At the r2SCAN level, C_i in baddeleyite (zirconia) (net spin 1 μB at charge -3 and 0 μB at charge -4, in a metastable form at charge -4) (remark: one charge is never the lowest (negative U); the same atoms are lower as another defect; this method missed its lab check) shows a (3-/4-) charge transition level above the VBM of 3.53 eV and a (3-/4-) charge transition level below the CBM of 0.62 eV.
According to PBEsol, Mg_Al at the Σ5 (310)[001] STGB in L1₂ Al3Sc (one solute atom per 1.06 nm²) (remark: not checked against measurements) has a solute-induced change in the work of separation per solute atom in the Rice-Wang model, lowest-energy site on either fracture surface (negative = embrittling) of -0.28 eV.
According to RPBE//rev-vdW-DF2, the reaction NH3* → NH2* + H* on Ru(10-15) precovered with 1.2 chd per nm² (1.69 nm² cell, chd: 1,3-cyclohexadiene) (remark: not checked against measurements) has a ΔE_rxn (species adsorbed separately) of -0.51 eV.
According to binary-encounter-Bethe (BEB) theory on G0W0 levels//ωB97X-D3(BJ), gaseous Cu(OH)2 (name: dihydroxocopper) (remark: not checked against measurements) has a total electron-impact ionization cross section at the peak of 7.56 Å² and an electron energy E_max at peak ionization cross section of 107 eV.
According to HSE06 ΔSCF on r2SCAN+rVV10 geometries, an Al atom (bonded to 3 C, and to O of the surface) of intact adsorbed Al2Me6 on hydroxylated α-Al2O3(0001) termination with 15.3 μ-OH/nm² (coverage 0.73 per nm²) (remark: not checked against measurements; partly dissociated, with a bond stretched by over 18%) has a core-level Al 2p3/2 binding-energy shift (relative to Al bonded to 4 C in gaseous Al2Me6) of -1.80 eV.
According to LAK on r2SCAN geometries, an In atom (bonded to 6 O at 2.08 to 2.40 Å) in amorphous InZnO_x (In/Zn = 2/1) (defect-free, quenched sample 3) (remark: such values missed their lab check, which had only other elements; a learned potential made the glass) has a quadrupole coupling constant C_Q of ¹¹⁵In of -138 MHz.
At the r2SCAN+rVV10 level, the reaction H2S(g) → S(surface) + H2(g) on rearranged form of bare C54-TiSi2(001), after adsorbing 7.7 S per nm² (1.57 nm² cell) (remark: not checked against measurements; a rebuilt layer, which a real surface needn't reach) shows an avg. reaction energy, zero to current coverage of -1.74 eV.
According to PBEsol, the band of the bend of OH bonded to two Hf (the lower in wavenumber of 2 such; 2 modes per cell) at the reacting site before the step O-H* + Si(nPr)Cl3 → O-Si(nPr)Cl2* + HCl on hydroxylated m-HfO2(-111) with 2.3 terminal and 2.3 bridging OH groups per nm² (1.3 nm² cell) (remark: such values missed their lab check in r2SCAN+rVV10) has an intensity-weighted band centre (harmonic) of 1015 cm-1.
According to rev-vdW-DF2//r2SCAN+rVV10, the ligand transfer F* + TiCl4 → Cl* + TiFCl3, which hands Cl to a top Sc atom (originally bonded to 5 F; already with 1 Cl in place of as many F) on ScF3(100) at its fivefold site (1.62 nm² cell) (remark: not checked against measurements) has a ΔE_ads before reaction (negative if bound) of -0.92 eV.
At the RPBE//rev-vdW-DF2 level, the reaction Ir(cod)(Cp)* → Ir(cyclo[CCH2CH2CHCHCH2CH2CH])(Cp)* + H* on Ir(211) precovered with 7.7 NH per nm² (1.82 nm² cell, cod: 1,5-cyclooctadiene) (remark: an adsorbate's ring lies on the surface, and has nearly left its metal; the reactant is unbound in this method, so this means little; the top lies below the separated reactants or products) shows an activation energy from the adsorbed reactant of -0.40 eV.
According to PBEsol ΔSCF on HSE06 geometries, a Si atom (bonded to 1 H at 1.48 Å, 2 N at 1.64 to 1.71 Å and 1 O at 1.77 Å; 2.3 Å from the defect's centre; 3.7 Å into the amorphous Si2N2O from the interface) at an N vacancy (charge +1; 2.7 Å into the amorphous Si2N2O from the interface) in a stack of Si2N2O on Si(001) (remark: atoms' shifts narrowly missed their lab check; one small model of the interface; atoms move off their sites; the frozen core made Si's shifts 12% too large in test molecules; includes this model's interface dipole) has a ΔE_B(Si 2p) referenced to the mean E_B inside the Si without the defect of 3.11 eV, a silicon 2p chemical shift excluding final-state screening, referred to the average photoemission line inside the Si without the defect of 1.79 eV and a Si 2p final-state shift, referenced to the mean peak position in the interior of the pristine Si of 1.32 eV.
At the optB86b-vdW on r2SCAN geometries level, dissolved Fe in HfC (Fm-3m) (rich limits set by the pure elements or spontaneous vacancies, ignoring other compounds) (remark: the same calculation in r2SCAN missed its lab check) shows an equilibrium activation energy for diffusion by the C vacancy mechanism, relative to its most stable site (Hf-rich limit) of 2.31 eV and a Q (V_C mechanism, equilibrium, C-rich, from the most stable site) of 6.56 eV.
At the r2SCAN+rVV10 level, the reaction O-H* + Si2Cl6 → O-Si(SiCl3)Cl2* + HCl (first ligand exchange; SiCl3 = trichlorosilyl) on hydroxylated MgO(111), with 13.1 bridging OH per nm² (0.91 nm² cell) shows a post-reaction bond distance R(Si-O) of the newly formed bond of 1.58 Å.
At the PW6B95-D3(BJ)//ωB97X-D3(BJ) level, the gas-phase oxidative addition Ir(EtCp)(CO) + H2O → IrH(EtCp)(OH)(CO) (remark: the same calculation in ωB97M-V missed its lab check on activation energies; strong spin-orbit coupling is left out) shows a H(TS) − H(separated reactants) at 298 K on the triplet (S = 1) surface of 117.9 kJ mol⁻¹.
According to rev-vdW-DF2, the reaction Si2H6* → 2 SiH3* on Co/Si-terminated CoSi(100) precovered with 0.6 iPr-dad per nm² (1.56 nm² cell, iPr-dad: 1,4-diisopropyl-1,4-diazabutadiene) (remark: this method missed its lab check on clean surfaces' barriers; it may split as it lands) has an activation energy from the adsorbed reactant of 0.76 eV.
According to ωB97M-V/SMD//B3LYP-D4 with no outer waters, the aqueous conversion of [Cu(C6H6NO6)(H2O)2]⁻ (octahedral, doublet, ligand bound by 1 amine N and 3 carboxyl O) to [Cu(C6H6NO6)(H2O)]⁻ (trigonal bipyramidal, doublet, ligand bound by 1 amine N and 3 carboxyl O) (balanced by liquid water; ligand, in any protonation state: nitrilotriacetate) (remark: not checked against measurements) has a standard-state Gibbs free energy change (25 °C) of -6.6 kJ mol⁻¹.
According to ωB97M-V//ωB97X-D3(BJ), the gas-phase dissociative ionization e⁻ + Ti(NHMe)(NMe2)3 → Ti(NMe2)3 + NHMe⁺ (rearranged) + 2 e⁻ (remark: not checked against measurements) has a 0 K thermochemical threshold energy of 9.40 eV.
At the rev-vdW-DF2 level, cyclo[CCHCHCHCH]_ads → cyclo[CCCHCHCH]_ads + H_ads at the rhodium (100) surface shows a C-H bond length in the transition state (breaking bond) of 1.64 Å, a ν_imag of the transition state (magnitude, slab frozen) of 757 cm-1, a q_Bader(ads) at the TS of -0.37 e and an E_ZPE(TS) − E_ZPE(IS) of -0.13 eV.
According to HSE06 on r2SCAN+rVV10 geometries, 2H-WS2 (P63/mmc) with a substitutional Os_W density of 7.7×10²⁰ cm⁻³ (4.17% of the W sublattice) (bulk layered crystal, periodic array of neutral dopants, at the undoped r2SCAN+rVV10 lattice, site symmetry mm2, no spin-orbit coupling) (remark: not checked against measurements; the valence band edge is ill-defined) has a doping-induced shift of the lowest sublevel of the split valence band edge of -0.150 eV, a spectral weight of the lowest sublevel of the split valence band edge of 70 %, a ΔE on doping of the 2nd-lowest split VBM level of 0.182 eV and a second-lowest-sublevel spectral weight of the split valence band edge E_v of 26 %.
According to LAK on r2SCAN geometries, an In atom (bonded to 5 O; to 6 O without the defect; 2.45 Å from the defect) at an O vacancy (charge +2; the missing O was bonded to 2 In and 2 Ga; nearest metals Ga at 2.0 Å, Ga at 2.1 Å, In at 2.4 Å, In at 2.5 Å and Ga at 3.2 Å) in amorphous In-Ga oxide (In:Ga = 1:1) (remark: such values missed their lab check, which had only other elements; a learned potential made the glass) has a quadrupole coupling constant C_Q of ¹¹⁵In of -252 MHz.
According to HSE06, the In_Ga–Ca_Ga pair in hexagonal gallium nitride (charge +1, spin 1, about Cs symmetry, nucleus: N with 3 Ga at 1.96 to 1.99 Å and 1 Ca at 2.26 Å, with the most spin, mean of 2 alike) has an integrated p spin density inside the atomic PAW sphere of 0.494 electrons.
At the r2SCAN level, an O atom (bonded to 2 Ga and 1 Zn; to 1 In, 2 Ga and 1 Zn without the defect; 2.56 Å from the defect) at an O vacancy with one H 2.8 Å away (charge -1; as H on metal; the missing O was bonded to 1 In, 1 Ga and 2 Zn; the metals nearest to the vacant site are Ga at 1.5 Å, In at 1.8 Å, Zn at 2.7 Å, Zn at 2.9 Å and Zn at 3.0 Å) in amorphous multicomponent oxide with In, Ga and Zn cations in a mole ratio of 3:1:2 (remark: not checked against measurements; a learned potential made the glass; it may ionize in a larger cell; metals trap two of the electrons, and in HSE06 such forms are almost never as stable as charge +1; without the cell's charged background, about 0.2 eV higher per unit of positive charge; with the core hole its sign may differ) shows an initial-state O 1s core-level binding energy shift relative to the O average in the defect-free film of -0.26 eV and an initial-state O 1s core-level binding energy shift relative to the same atom in the defect-free structure of -0.09 eV.
At the HSE06 level, V_F in fluorite calcium fluoride (net spin 0 μB at charge +1 and 1 μB at charge 0) (remark: from an extrapolated curve; such values missed their lab check) shows a relaxation energy in charge state 0, from the equilibrium geometry of charge state +1 of 1.95 eV and a Huang–Rhys factor S for relaxation in charge state 0 from the geometry of charge state +1 of 52.
According to r2SCAN+rVV10 on rescaled r2SCAN geometries, interstitial B diffusion in molybdenum phosphide (MoP) (P-6m2) (remark: not checked against measurements) has a diffusion barrier along [001] without ZPE correction of 0.84 eV and an activation energy for migration parallel to [001] including r2SCAN zero-point energy of 0.82 eV.